Calculations on Zr_Al at the (101)[010] symmetric tilt grain boundary in θ-CuAl2 (one impurity atom per 0.92 nm²) with PBEsol (remark: not checked against measurements; a lower structure of the clean boundary exists) yield a segregation energy at the most stable site, relative to a substitutional site in bulk CuAl2 (negative = favorable segregation) of -0.21 eV.